methylated amorphous SiO2 (a model of SiOCH), with 2.8 Si-CH3 and 1.4 OH per nm², reaction AlH3(NMe3) → AlH3* + NMe3 (AlH3(NMe3) = trihydrido(trimethylamine)aluminium), 1.45 nm² cell, gas at 10 Pa / transition-state theory on HSE06-D3(BJ)//r2SCAN+rVV10 (remark: r2SCAN+rVV10 missed its lab check on sticking probabilities; one patch of a glass that a learned potential made; the saddle may be that of another motion; the slab may have a lower form; with estimated vibrations) / lg(k/s⁻¹) for the reaction starting from the adsorbed state, 250 °C: 3.6
bare tungsten(110), reaction Hf(NEtMe)4 → Hf(NEtMe)3* + NEtMe* (Hf(NEtMe)4 = tetrakis(ethylmethylamido)hafnium) at a full inhibitor layer of butanethiol (bound by BuSH → C4H9* + S* + ½ H2; 2.7 per nm²), lateral cell area 1.48 nm², under 10 Pa of gas / transition-state theory on optB88-vdW//r2SCAN+rVV10 (remark: not checked against measurements; its electronic state is in doubt; the inhibitors move aside, over an unknown barrier; with estimated vibrations) / lg(k/s⁻¹) for the reaction starting from the adsorbed state, 250 °C: -10.9
a-HfO2 with a surface OH coverage of 6.7 per nm², reaction O-H* + HfCp2Me2 → O-Hf(C5H5)2Me* + CH4 (HfCp2Me2 = bis(cyclopentadienyl)dimethylhafnium) at a full inhibitor layer of butanethiol (bound by BuSH + OH* → C4H9S* + H2O; 3.3 per nm²), lateral cell area 1.19 nm², under 10 Pa of gas / transition-state theory on rev-vdW-DF2//r2SCAN+rVV10 (remark: not checked against measurements; a spectator ligand has slipped on or left its metal; a surface atom is drawn up, over an unknown barrier; an unconfirmed saddle; one patch of a glass that a learned potential made; with estimated vibrations) / lg(k/s⁻¹) for the reaction starting from the adsorbed state, 250 °C: -9.8
β-Si3N4(0001) slab carrying 6.0 OH and 6.0 NH surface groups per nm², reaction O-H* + Ru(chd)(CO)3 → O-Ru(CO)3(chd·H)* (Ru(chd)(CO)3 = tricarbonyl(1,3-cyclohexadiene)ruthenium), lateral cell area 1.50 nm², under 10 Pa of gas / transition-state theory on rev-vdW-DF2//r2SCAN+rVV10 (remark: this method missed its lab check on sticking probabilities; a lower path may exist; the slab has a lower form; with estimated vibrations) / lg(k/s⁻¹) for the reaction starting from the adsorbed state, 250 °C: 1.7